Computed values

With rev-vdW-DF2, we obtain for the band of the scissor of CH2 bonded to C and N (mixed with the antisymmetric deformation of CH3 bonded to C; 2 modes per cell) at the reacting site after the step O-SiMe3* + SiH2(NEt2)2 → O-SiH2(NEt2)* + SiMe3(NEt2) (earlier: SiMe3(NMe2) binds at O-H and loses NMe2 as HNMe2) on (101) surface of α-cristobalite SiO2 with 4.9 Q³ silanols/nm² (1.6 nm² supercell) (remark: not checked against measurements; the product may have lower forms) an infrared intensity (per cell, field normal to the surface) of 0.3 km/mol. With DFT-PBEsol, we obtain for the band of the Si-B stretch of BH2 bonded to two Si (one mode per cell) at the reacting site after the step BH3(g) → BH2* + H* (at neighbouring atoms of two dimers in one row (bare Si and bare Si)) on Si(001)-2×1 with adsorbed H on all spectator sites (2.4 nm² supercell) (remark: not checked against measurements; the product may have lower forms) an infrared intensity (per cell, field normal to the surface) of 0.3 km/mol. Calculations on the band of the Al-C stretch of CH3 bonded to Al (one mode per cell) at the reacting site after the step AlMe3 → AlMe2* + Me* on clean (110) surface of molybdenum (1.1 nm² supercell) with r²SCAN+rVV10 (remark: not checked against measurements; the product may have lower forms) yield an infrared intensity (per cell, field normal to the surface) of 13 km/mol. Calculations on the band of the bend of OH bonded to two Hf (the 4th highest in wavenumber of 4 such; one mode per cell) at the reacting site after the step O-H* + SiCl4 → O-SiCl3* + HCl on OH-covered monoclinic HfO2(-111) (2.3 terminal OH nm⁻², 2.3 bridging OH nm⁻²) (1.3 nm² supercell) with DFT-PBEsol (remark: not checked against measurements; the product may have lower forms; rough, from few k-points) yield an infrared intensity (per cell, summed over both in-plane directions) of 210 km/mol. Calculations on the band of the scissor of BH2 bonded to B and N (2 modes per cell) at the reacting site after the step N-H* + B2H6 → N-B2H5* + H2 on (0001)-oriented β-Si3N4 with 6.0 NH2 and 6.0 NH surface species per nm² (1.5 nm² supercell) with DFT-PBEsol (remark: not checked against measurements; the product may have lower forms) yield an infrared intensity (per cell, field normal to the surface) of 13 km/mol. With r²SCAN+rVV10, we obtain for the band of the Ga-O stretch of OH bonded to Ga (one mode per cell) at the reacting site before the step O-Si(SiCl3)Cl2* + H2O → O-Si(SiCl3)Cl(OH)* + HCl (earlier: Si2Cl6 binds at O-H and loses Cl as HCl; SiCl3 = trichlorosilyl) on a-InGaZnO4 surface at a coverage of 6.9 OH/nm² (1.2 nm² supercell) (remark: not checked against measurements; one small patch, and a learned potential made the glass) an infrared intensity (per cell, field normal to the surface) of 22 km/mol. With rev-vdW-DF2, we obtain for the band of the rock of CH3 bonded to N (the 3rd highest in wavenumber of 3 such; 2 modes per cell) at the reacting site before the step O-H* + O-SiMe2(NMe2)* → (O)2SiMe2* + HNMe2 (earlier: SiMe2(NMe2)2 binds at O-H and loses NMe2 as HNMe2) on hydroxylated α-Al2O3(0001) slab bearing 15.3 bridging OH per square nanometer of surface (1.4 nm² supercell) (remark: not checked against measurements) an infrared intensity (per cell, field normal to the surface) of 0.0 km/mol. Calculations on the band of the bend of NH bonded to three Ti (the 3rd highest in wavenumber of 3 such; 11 modes per cell) on TiN(111) terminated by a full monolayer of NH on the next-layer N sites (0.9 nm² supercell) with rev-vdW-DF2 (remark: not checked against measurements; an idealized termination) yield an infrared intensity (per cell, field normal to the surface) of 0.0 km/mol. Calculations on the band of the C-H stretch of CH3 bonded to Ru and Si (the higher in wavenumber of 2 such; 2 modes per cell) at the reacting site after the step SiHMe3 → SiMe3* + H* on clean (0001) surface of ruthenium (1.0 nm² supercell) with rev-vdW-DF2 (remark: not checked against measurements; the product may have lower forms) yield an infrared intensity (per cell, field normal to the surface) of 6.4 km/mol. With r²SCAN+rVV10, we obtain for the band of the bend of NH bonded to three Ga (12 modes per cell) on GaN(10-10), with one F on each top Ga and one H on each top N (1.0 nm² supercell) (remark: not checked against measurements) an infrared intensity (per cell, field normal to the surface) of 10 km/mol.